Al6C6Cr6Mn2Y3Zr (Cm), double counting: fixed, bands: pbesol, kelvin: 600 by PBEsol+DMFT at 600 K with a fixed double counting, paramagnetic => paramagnetic DMFT band gap 0.0 eV, correlation-induced mass enhancement calculated with DMFT 1.68, γ_DMFT per f.u. 93.0 mJ/(mol K²), largest persistent on-site moment along one axis in the paramagnetic DMFT solution 0.96 μ_B, largest instantaneous local magnetic moment along one axis from DMFT 2.21 μ_B
YThFe4B4 (P4/mmm), double counting: fixed, bands: pbesol, kelvin: 600 by PBEsol+DMFT at 600 K with a fixed double counting, paramagnetic => paramagnetic DMFT band gap 0.0 eV, correlation-induced mass enhancement calculated with DMFT 1.75, γ_DMFT per f.u. 61.1 mJ/(mol K²), largest persistent on-site moment along one axis in the paramagnetic DMFT solution 0.66 μ_B, largest instantaneous local magnetic moment along one axis from DMFT 1.86 μ_B
O18Sr5V6 (C2/m), double counting: following, bands: pbesol, kelvin: 600 by PBEsol+DMFT at 600 K, paramagnetic => paramagnetic DMFT band gap 0.0 eV, correlation-induced mass enhancement calculated with DMFT 1.41, γ_DMFT per f.u. 29.6 mJ/(mol K²), largest persistent on-site moment along one axis in the paramagnetic DMFT solution 0.25 μ_B, largest instantaneous local magnetic moment along one axis from DMFT 1.53 μ_B
Ba2Ru (P-3m1), double counting: fixed, bands: r2scan, kelvin: 600 by r2SCAN+DMFT at 600 K with a fixed double counting, paramagnetic => paramagnetic DMFT band gap 0.0 eV, correlation-induced mass enhancement calculated with DMFT 1.04, largest persistent on-site moment along one axis in the paramagnetic DMFT solution 0.12 μ_B, largest instantaneous local magnetic moment along one axis from DMFT 1.13 μ_B
MnN2Ti4 (Cmcm), double counting: fixed, bands: r2scan, kelvin: 600 by r2SCAN+DMFT at 600 K with a fixed double counting, paramagnetic => paramagnetic DMFT band gap 0.0 eV, correlation-induced mass enhancement calculated with DMFT 1.22, γ_DMFT per f.u. 6.6 mJ/(mol K²), largest persistent on-site moment along one axis in the paramagnetic DMFT solution 0.28 μ_B, largest instantaneous local magnetic moment along one axis from DMFT 1.95 μ_B
Cr2NZn (P63/mmc), double counting: following, bands: r2scan, kelvin: 600 by r2SCAN+DMFT at 600 K, paramagnetic => paramagnetic DMFT band gap 0.0 eV, largest persistent on-site moment along one axis in the paramagnetic DMFT solution 0.51 μ_B, largest instantaneous local magnetic moment along one axis from DMFT 2.07 μ_B
Ba7Cu3Nb4O21 (R3), double counting: following, bands: pbesol, kelvin: 600 by PBEsol+DMFT at 600 K, paramagnetic => paramagnetic DMFT band gap 0.0 eV, correlation-induced mass enhancement calculated with DMFT 2.22, γ_DMFT per f.u. 80.6 mJ/(mol K²), largest persistent on-site moment along one axis in the paramagnetic DMFT solution 0.41 μ_B, largest instantaneous local magnetic moment along one axis from DMFT 0.97 μ_B
BaLaO6V2 (P4/mmm), double counting: following, bands: pbesol, kelvin: 600 by PBEsol+DMFT at 600 K, paramagnetic => paramagnetic DMFT band gap 0.0 eV, correlation-induced mass enhancement calculated with DMFT 2.52, γ_DMFT per f.u. 33.6 mJ/(mol K²), largest persistent on-site moment along one axis in the paramagnetic DMFT solution 1.00 μ_B, largest instantaneous local magnetic moment along one axis from DMFT 1.77 μ_B
CaLaNi4Pt6 (P6/mmm), double counting: fixed, kelvin: 600 by PBEsol+DMFT at 600 K with a fixed double counting, paramagnetic => paramagnetic DMFT band gap 0.0 eV, correlation-induced mass enhancement calculated with DMFT 1.40, γ_DMFT per f.u. 34.0 mJ/(mol K²), largest persistent on-site moment along one axis in the paramagnetic DMFT solution 0.20 μ_B, largest instantaneous local magnetic moment along one axis from DMFT 1.04 μ_B
BaFeO2 (P3121), u: 4.9, double counting: following, bands: pbesol, kelvin: 600 by PBEsol+DMFT at 600 K with U = 4.9 eV, paramagnetic => paramagnetic DMFT band gap 0.8 eV, largest persistent on-site moment along one axis in the paramagnetic DMFT solution 3.72 μ_B, largest instantaneous local magnetic moment along one axis from DMFT 3.76 μ_B
Co2GaAs (P21), double counting: fixed, bands: r2scan, kelvin: 600 by r2SCAN+DMFT at 600 K with a fixed double counting, paramagnetic => paramagnetic DMFT band gap 0.0 eV, correlation-induced mass enhancement calculated with DMFT 1.40, γ_DMFT per f.u. 2.2 mJ/(mol K²), largest persistent on-site moment along one axis in the paramagnetic DMFT solution 0.13 μ_B, largest instantaneous local magnetic moment along one axis from DMFT 1.40 μ_B
Hf4Mn7Nb2 (R-3m), double counting: fixed, bands: r2scan, kelvin: 600 by r2SCAN+DMFT at 600 K with a fixed double counting, paramagnetic => paramagnetic DMFT band gap 0.0 eV, largest persistent on-site moment along one axis in the paramagnetic DMFT solution 1.00 μ_B, largest instantaneous local magnetic moment along one axis from DMFT 2.31 μ_B